DFT results

* YGa₆ (201) surface (#125): r²SCAN adsorption energy E_ads of H at the r2SCAN level -0.12 eV, adsorption energy E_ads of S at the r2SCAN level -1.42 eV, r2SCAN adsorption energy of H relative to that of S 1.29 eV
* AgMg₂GaTe₄ (#121): HSE06 with spin-orbit coupling overall proportion of VBM spin polarization along one axis from HSE06 50 %, HSE06 spin splitting at the conduction band minimum 0.000 meV, linear spin-splitting coefficient at the conduction band minimum (HSE06) 0.05 eV Å, HSE06 Rashba fraction of the CBM spin texture 0.00 %, fraction of the CBM spin texture along a single axis (HSE06) 50 %, HSE06 overall share of conduction-band-edge spins along a single axis 50 %
* NiTeO₃ (001) surface (#62): r2SCAN+U+rVV10 surface energy γ 0.69 J/m2
* ThSc₂Fe₉ (112̄6) surface (#166): r²SCAN WF 3.69 eV
* TbSeBr (#59), H interstitial defect: the study of a defect (r2SCAN+rVV10, against HSE06's band edges) defect formation energy for a midgap Fermi level, minimized over the allowed atomic chemical potentials 1.73 eV
* Na₂AgGdBr₆ (#148): HSE06 calculated bandgap 4.32 eV
* SrPdIn (Pnma), (210) surface: r2SCAN+rVV10 WF 3.26 eV
* Ag2SnSe2S (Cmc21): r2SCANh formation enthalpy -0.32 eV atom⁻¹
* Sb₃Te₂S (#164): r2SCAN+rVV10 total magnetic moment per atom 0.00 μB per atom
* T1-Mo₅Si₃ (112) surface: GGA-PBEsol surface energy γ 2.73 J/m2
* beta-MgAgSb (111) surface: r²SCAN WF 4.40 eV
* B2 ZrCo (#221): r²SCAN Fermi velocity (RMS average) 5.64 10⁵ m/s, plasma frequency along the a axis 5.11 eV, ωp (E ∥ b) 5.11 eV, plasma frequency ωp along c 5.11 eV